First-principles data

amorphous multicomponent oxide with In, Ga and Zn cations in a mole ratio of 5:1:3, O atom (bonded to 4 In and 1 Zn at 2.14 to 2.57 Å), pristine structure from quench run 6 | HSE06 on r2SCAN geometries (remark: such values missed their lab check; a learned potential made the glass) | nuclear quadrupole coupling constant C_Q of ¹⁷O -2.47 MHz
amorphous multicomponent oxide with In, Ga and Zn cations in a mole ratio of 3:2:1, O atom (neighbours Ga at 1.83 Å (which has 4 O), Zn at 1.94 Å (4 O), In at 2.35 Å (6 O), In at 2.50 Å (6 O); 2.53 Å from the defect) at an O vacancy (charge +2; the missing O was bonded to 2 In and 1 Ga; nearest metals Ga at 2.3 Å, In at 2.5 Å, In at 2.6 Å, Zn at 2.9 Å and In at 3.1 Å) | LAK on r2SCAN geometries (remark: such values missed their lab check; a learned potential made the glass) | nuclear quadrupole coupling constant C_Q of ¹⁷O -3.31 MHz | EFG asymmetry parameter η 0.40
amorphous multicomponent oxide with In, Ga and Zn cations in a mole ratio of 2:1:2, O atom (bonded to 1 In, 1 Ga and 1 Zn; to 2 In, 1 Ga and 1 Zn without the defect; 3.30 Å from the defect) at interstitial H (charge -1; as a hydroxyl; nearest metals Zn at 2.3 Å, Zn at 2.4 Å, In at 2.4 Å, Zn at 2.5 Å and Ga at 3.3 Å) | LAK on r2SCAN geometries (remark: such values missed their lab check; a learned potential made the glass; it may ionize in a larger cell; metals trap two of the electrons, and in HSE06 such forms are almost never as stable as charge +1) | nuclear quadrupole coupling constant C_Q of ¹⁷O 2.68 MHz
amorphous multicomponent oxide with In, Ga and Zn cations in a mole ratio of 2:1:3, O atom (bonded to 4 Zn; 3.95 Å from the defect) at interstitial H (charge +1; as a hydroxyl; nearest metals Zn at 2.4 Å, In at 2.7 Å, In at 2.7 Å, Zn at 2.9 Å and Zn at 3.0 Å) | DFT (r2SCAN) (remark: such values missed their lab check; a learned potential made the glass) | nuclear quadrupole coupling constant C_Q of ¹⁷O 1.73 MHz | EFG asymmetry parameter η 0.61
amorphous multicomponent oxide with In, Ga and Zn cations in a mole ratio of 1:4:1, O atom (bonded to 3 Ga; 2.85 Å from the defect) at an O vacancy holding one H (charge +1; as H on metal; the missing O was bonded to 1 In and 3 Ga; nearest metals Ga at 1.9 Å, Ga at 2.1 Å, Ga at 2.5 Å, In at 2.5 Å and Ga at 3.2 Å) | LAK on r2SCAN geometries (remark: such values missed their lab check; a learned potential made the glass) | nuclear quadrupole coupling constant C_Q of ¹⁷O 4.35 MHz
gallium zinc oxide (amorphous, 2 Ga per 1 Zn), O atom (bonded to 1 Ga and 2 Zn; 3.19 Å from the defect) at an O vacancy holding one H (charge -1; as H on metal; the missing O was bonded to 2 Ga and 1 Zn; nearest metals Ga at 1.8 Å, Ga at 1.9 Å, Ga at 3.1 Å, Ga at 3.1 Å and Zn at 3.3 Å) | DFT (r2SCAN) (remark: such values missed their lab check; a learned potential made the glass; metals trap two of the electrons; the sign means little, as η is near 1) | nuclear quadrupole coupling constant C_Q of ¹⁷O -3.88 MHz | EFG asymmetry parameter η 1
amorphous multicomponent oxide with In, Ga and Zn cations in a mole ratio of 1:1:2, O atom (bonded to 1 Ga and 2 Zn; 2.89 Å from the defect) at an O vacancy (charge +2; the missing O was bonded to 2 Ga and 1 Zn; nearest metals Zn at 2.6 Å, Ga at 2.9 Å, Ga at 3.0 Å, Zn at 3.1 Å and Zn at 3.2 Å) | HSE06 on r2SCAN geometries (remark: such values missed their lab check; a learned potential made the glass; includes a lasting rearrangement of the glass; the sign means little, as η is near 1) | nuclear quadrupole coupling constant C_Q of ¹⁷O 5.46 MHz
amorphous multicomponent oxide with In, Ga and Zn cations in a mole ratio of 1:3:6, O atom (bonded to 1 In and 2 Ga; 3.26 Å from the defect) at an O vacancy with one H 2.9 Å away (charge -1; as H on metal; the missing O was bonded to 1 Ga and 3 Zn; the metals nearest to the vacant site are Zn at 1.7 Å, Ga at 1.7 Å, Zn at 1.7 Å, Zn at 2.6 Å and Zn at 2.9 Å) | LAK on r2SCAN geometries (remark: such values missed their lab check; a learned potential made the glass; metals trap two of the electrons, and in HSE06 such forms are almost never as stable as charge +1) | nuclear quadrupole coupling constant C_Q of ¹⁷O 4.67 MHz
amorphous In-Zn oxide (In:Zn = 2:1), O atom (bonded to 3 In and 1 Zn; 2.91 Å from the defect) at an O vacancy holding one H (charge +1; as H on metal; the missing O was bonded to 3 In and 1 Zn; nearest metals In at 2.1 Å, In at 2.2 Å, In at 2.5 Å, Zn at 2.7 Å and In at 3.6 Å) | LAK on r2SCAN geometries (remark: such values missed their lab check; a learned potential made the glass; includes a lasting rearrangement of the glass; the sign means little, as η is near 1) | nuclear quadrupole coupling constant C_Q of ¹⁷O 2.34 MHz
amorphous multicomponent oxide with In, Ga and Zn cations in a mole ratio of 1:2:1, O atom (bonded to 1 In and 2 Ga; 2.68 Å from the defect) at interstitial H (charge -1; as H on metal; nearest metals Ga at 1.5 Å, Zn at 2.3 Å, Ga at 3.1 Å, Ga at 3.2 Å and Ga at 3.2 Å) | HSE06 on r2SCAN geometries (remark: such values missed their lab check; a learned potential made the glass; usually not the lowest form at this charge) | nuclear quadrupole coupling constant C_Q of ¹⁷O 6.27 MHz
indium gallium oxide (amorphous, 3 In per 1 Ga), O atom (bonded to 2 In and 2 Ga; 2.59 Å from the defect) at an O vacancy holding two H (charge +2; as one H on metal and a hydroxyl; the missing O was bonded to 3 In and 1 Ga; nearest metals In at 2.1 Å, Ga at 2.2 Å, In at 2.2 Å, In at 2.5 Å and In at 3.4 Å) | LAK on r2SCAN geometries (remark: such values missed their lab check; a learned potential made the glass) | nuclear quadrupole coupling constant C_Q of ¹⁷O 1.73 MHz
amorphous Ga-Zn oxide (Ga:Zn = 1:2), O atom (bonded to 1 Ga and 2 Zn; 3.35 Å from the defect) at an O vacancy holding one H (charge +1; as H on metal; the missing O was bonded to 4 Zn; nearest metals Zn at 1.7 Å, Zn at 2.0 Å, Zn at 2.2 Å, Zn at 2.7 Å and Zn at 3.2 Å) | HSE06 on r2SCAN geometries (remark: such values missed their lab check; a learned potential made the glass) | nuclear quadrupole coupling constant C_Q of ¹⁷O 5.43 MHz